Simulation summary

hcp ruthenium [P63/mmc, No. 194] was studied in GFN1-xTB (tight binding) (remark: without LO-TO splitting), where its highest Γ-point phonon frequency equals 198 cm-1.
hexagonal lanthanum oxide was studied in PBE+D3(BJ) (remark: doubtful), where its reciprocal of the direction-averaged inverse hole effective mass equals 1.652 m_0.
Within PBE+D3(BJ), ordered HfS0.5Se0.5Te [Cm, No. 8] (-3% isotropic strain within the (100) plane) is found to have a maximum first-shell Hf–neighbour separation r_max of 2.868 Å and a (100) out-of-plane strain of 1.327 %.
WSn2TaS8 [P3m1, No. 156] was studied in r²SCAN+rVV10, where its electronic density of states near the Fermi level (within about 0.4 eV) equals 0.203 states/eV per atom.
Within GGA-PBE, MnPtAgPb [F-43m] is found to have a magnetic moment of 1.09 μ_B/atom.
Within GW (G₀W₀@PBE), zirconium silicate [Cmmm, No. 65] is found to have a computed direct gap Eg,dir of 3.128 eV.
Within optB88-vdW, Hf2Pd3AlCl2 [I-4m2] is found to have an electronic density of states near the Fermi level (within about 0.2 eV) of 0.445 states/eV per atom.
Within PET-MAD-S 1.6 (machine-learned potential), HfZr4V2N7 [Cm] is found to have a mean atomic volume of 11.2 A^3/atom.
cubic tungsten trioxide (+2% axial strain along [001] at fixed cross-section) was studied in GW (G₀W₀@LDA), where its computed band gap equals 1.11 eV. As measured, unstrained WO3 (P21/c) has a band gap of 2.6 eV.
KPbIClBr [Pmmm] was studied in GGA-PBEsol, where its reciprocal of the direction-averaged inverse hole effective mass equals 0.126 m_0.
Ga3AlN4 [Pm] (-1% biaxial strain in the (001) plane) was studied in revTPSS, where its computed band gap equals 2.16 eV. Experiment gives Al0.25Ga0.75N (alloy) an optical gap of 4.2 eV (film, nanostructure, 10 K, approximate absorption edge, waveguide layer in GaN quantum dot heterostructure, photoluminescence excitation).
Ga2Al2GeO8 [C2/m, No. 12] (pressure: 6 GPa) was studied in PW91, where its computed band gap equals 3.37 eV.